NiCu2O4 (space group I41/a)
functional: LDA
heat of formation: -0.90 eV atom⁻¹

ScIn2AlN4 (space group P-42m)
functional: r²SCAN
low-frequency dielectric constant: 11.0

Cd3 Hg2 S2 Te3 (space group Cm, No. 8)
functional: PET-OMat-S (machine-learned potential)
lowest zone-center optical phonon frequency (negative if imaginary): 21.21 1/cm

Zr2PtNiGe2 (space group P-4m2)
functional: SevenNet-l3i5+D3(BJ) (machine-learned potential)
polycrystalline shear modulus in the Voigt-Reuss-Hill approximation: 41.65 GPa
E_Hill: 114.5 GPa
second-order elastic constant C11: 203.7 GPa
second-order elastic constant C12: 110.2 GPa
second-order elastic constant C13: 130.7 GPa
second-order elastic constant C33: 215.9 GPa

Ag5 Sn2 Zr1 (space group Pmm2, No. 25), +2% (100) biaxial strain
functional: r²SCAN
cell length a: 4.623 angstrom
lattice parameter b: 6.050 angstrom
lattice constant c: 5.743 angstrom
density: 8.974 g/cm³
mean NN distance: 2.920 angstrom
shortest Sn–neighbor distance in the first coordination shell: 2.918 angstrom

ordered GaSe0.75S0.25 (space group P3m1, No. 156)
functional: HSE06@PBE
theoretical bandgap: 1.69 eV

ScGaN2 (space group R-3m), -0.5% biaxial strain in the (0001) plane
functional: PW91
theoretical lowest direct band-gap energy E_dir: 2.708 eV

Al1 La2 Mn1 O6 (space group P4/mmm, No. 123), P = 5 GPa
functional: PBEsol
remark: doubtful
mean density of states in a window of roughly ±0.2 eV centred on E_F: 0.218 states/eV per atom
electron spin polarization in an energy window around E_F: -50.42 %
largest on-site spin moment: 3.093 μ_B

ordered Mg0.5Zn0.5O (space group P3m1, No. 156), +2% (0001) biaxial strain
functional: LAK
theoretical bandgap: 2.43 eV
expt.: Mg0.5Zn0.5O (alloy): band gap 4.5 eV (film)

marcasite-type FeSe2, +2% (010) biaxial strain
functional: WC
remark: without LO-TO splitting
ω_max(Γ): 310 1/cm

Pb3Ti2SnO9 (space group P4/mmm)
functional: optB88-vdW
volume per atom: 13.1 Å³ per atom

Li1 P1 Se2 (space group Cc, No. 9)
functional: PET-OMAD-S (machine-learned potential)
lowest zone-center optical phonon frequency (negative if imaginary): 63.35 1/cm

Fe3 La1 Si2 (space group P6/mmm, No. 191), -2.4% (0001) biaxial strain
functional: rSCAN
mean density of states in a window of roughly ±0.4 eV centred on E_F: 0.585 states/eV per atom
largest on-site spin moment: 2.261 μ_B
average in-plane normal stress (+ tensile, − compressive): -5.685 GPa

Mo1 P1 (space group P6_3/mmc, No. 194)
functional: MACE-MPA-0 (machine-learned potential)
relative energy E_rel vs. the WC-type polymorph: 576.0 meV/atom

Al8 Mn4 Zr1 (space group I4/mmm, No. 139), P = 2 GPa
functional: PBEsol
mean density of states in a window of roughly ±0.4 eV centred on E_F: 0.650 states/eV per atom

Co1 Nb2 O8 V1 (space group Cmm2, No. 35)
functional: PBE+U
volume per atom: 11.5 Å³ per atom

211 MAX phase Zr2AlC, P = 3 GPa
functional: PBE
volume per atom: 17.0 Å³ per atom

Hf1 Mo1 N2 (space group P-6m2, No. 187), P = 10 GPa
functional: PBEsol
volume per atom: 10.4 Å³ per atom

B3 AlP, +2.25% (001) biaxial strain
functional: GFN1-xTB (tight binding)
remark: without LO-TO splitting
ω_max(Γ): 355 1/cm
expt.: unstrained AlP (zincblende, F-43m): zone-centre TO phonon 54.5 meV

PdTa2S5, sheet
functional: PBEsol
mean NN distance: 2.419 angstrom
thickness between the outermost atoms: 4.530 angstrom
cell length a: 3.402 angstrom
lattice parameter b: 15.15 angstrom
S-site bond distance averaged over the first neighbor shell: 2.453 angstrom

Hf1 K1 La1 O6 Sn1 (space group F-43m, No. 216)
functional: PBEsol
theoretical lowest direct band-gap energy E_dir: 3.067 eV

C1 Na2 O3 (space group C2/m, No. 12)
functional: PBEsol+D3(BJ)
theoretical lowest direct band-gap energy E_dir: 4.248 eV

ordered Hf0.5Zr0.5N (space group P-6m2, No. 187)
functional: r2SCAN+SOC
volume per atom: 11.8 Å³ per atom

Co1 Ni2 Si6 (space group P-3m1, No. 164), -2.4% uniaxial strain parallel to [0001]
functional: PBEsol
cell length a: 3.803 angstrom
lattice constant c: 9.018 angstrom
density: 5.070 g/cm³
mean NN distance: 2.270 angstrom
shortest Co–neighbor distance in the first coordination shell: 2.230 angstrom
longest center-to-vertex distance in the Co coordination polyhedron: 2.301 angstrom